r²SCAN predicts that a N_i^0 center in Sr2AuIn7 (space group P4mm, no. 99) (30-atom cell) has a density of states N(E) averaged over approximately E_F ± 0.4 eV of 0.310 states/eV per atom.
r²SCAN predicts that a V_Sc^0 center (site 2 of 5) in Sc5Te2 (space group Cmcm, no. 63) (28-atom cell) has a density of states N(E) averaged over approximately E_F ± 0.4 eV of 0.900 states/eV per atom.
optB88-vdW gives Ti5GeSi2 (space group Ama2, no. 40) a density of states N(E) averaged over approximately E_F ± 0.4 eV of 0.731 states/eV per atom.
r²SCAN gives Ti2NbCo3 (space group Imma, no. 74) a density of states N(E) averaged over approximately E_F ± 0.4 eV of 0.732 states/eV per atom.
WC predicts that La6YAl (space group P4/mmm, no. 123) has a density of states N(E) averaged over approximately E_F ± 0.4 eV of 1.377 states/eV per atom.
r²SCAN gives TaNi3Pd3Al (space group Fmm2, no. 42) a density of states N(E) averaged over approximately E_F ± 0.4 eV of 0.283 states/eV per atom and a mixing energy relative to TaPd6Al and TaNi6Al in the P4/mmm structure of 55.65 meV/atom.
r²SCAN gives Zr substituting for Y (site 1 of 2) in Y3C (space group Immm) (1 in 27) a density of states N(E) averaged over approximately E_F ± 0.4 eV of 1.006 states/eV per atom.
rVV10 predicts that Pt4S2Se3Te3 (space group Pm) has a density of states N(E) averaged over approximately E_F ± 0.4 eV of 0.322 states/eV per atom.
optB88-vdW gives an Al_Ga center in Sc2Cu3Ga (space group R-3m, no. 166) (1 in 4) a density of states N(E) averaged over approximately E_F ± 0.4 eV of 0.855 states/eV per atom.
optB88-vdW gives a V_Sb^0 center in Pd7InSb2 (space group I4/mmm, no. 139) (30-atom cell) a density of states N(E) averaged over approximately E_F ± 0.4 eV of 0.413 states/eV per atom.
MVS gives Zr2NiAsP (space group P63/mmc, no. 194) a density of states N(E) averaged over approximately E_F ± 0.4 eV of 0.261 states/eV per atom.
PBEsol gives a V_Ta^0 center (9-fold site) in T2-Ta5B2Si (space group I4/mcm, no. 140) (32-atom cell) a density of states N(E) averaged over approximately E_F ± 0.4 eV of 0.383 states/eV per atom.
vdW-DF-cx predicts that IrPdNi2Si2 (space group P4mm, no. 99) has a density of states N(E) averaged over approximately E_F ± 0.4 eV of 0.383 states/eV per atom.
HSE06 predicts that Zr3InC (space group Pm-3m, no. 221) has a density of states N(E) averaged over approximately E_F ± 0.4 eV of 0.402 states/eV per atom.
r²SCAN predicts that a Ti_Ga^0 center (site 3 of 4) in Sc2TiGa9 (space group P4/mmm, no. 123) (24-atom cell) has a density of states N(E) averaged over approximately E_F ± 0.4 eV of 0.462 states/eV per atom.
PBEsol gives Pt28BiSi41 (space group P-6, no. 174) a density of states N(E) averaged over approximately E_F ± 0.4 eV of 0.302 states/eV per atom.
LDA+SOC predicts that a Bi_Sn center in U2Ru2Sn (space group P4/mbm, no. 127) (1 in 6) has a density of states N(E) averaged over approximately E_F ± 0.4 eV of 1.834 states/eV per atom.
HSE06 gives a Nb_Mo^0 center (site 2 of 5) in NbWMo14 (space group P4/mmm, no. 123) (32-atom cell) a density of states N(E) averaged over approximately E_F ± 0.4 eV of 0.409 states/eV per atom.
mBEEF predicts that a Mn_i^0 center in Mn4FeGe3 (space group P-31m, no. 162) (32-atom cell) has a density of states N(E) averaged over approximately E_F ± 0.4 eV of 0.518 states/eV per atom, a spin polarisation in the vicinity of the Fermi level of -22.81 %, a total spin moment per cell of 60.77 μ_B and a largest local magnetic moment (spin contribution) of 3.531 μ_B.
SOGGA gives a Nb_Pd^0 center in Zr2NbPd (space group P4/mmm, no. 123) (32-atom cell) a density of states N(E) averaged over approximately E_F ± 0.4 eV of 1.027 states/eV per atom.
SCAN gives Si5C3 (space group P3m1, no. 156) a density of states N(E) averaged over approximately E_F ± 0.4 eV of 0.192 states/eV per atom.
N12 gives a Br_Te center in PtSeTe (space group C2/m, no. 12) (1 in 12) a density of states N(E) averaged over approximately E_F ± 0.4 eV of 0.376 states/eV per atom.
r2SCAN+rVV10 predicts that La substituting for Nb in delta′-NbN (space group P63/mmc) (1 in 18) has a density of states N(E) averaged over approximately E_F ± 0.4 eV of 0.259 states/eV per atom.
r²SCAN predicts that a neutral Mn vacancy in Hf5MnSb2 (space group C2/c) (32-atom cell) has a density of states N(E) averaged over approximately E_F ± 0.4 eV of 0.821 states/eV per atom, a spin polarisation in the vicinity of the Fermi level of 14.14 % and a largest local magnetic moment (spin contribution) of 2.817 μ_B.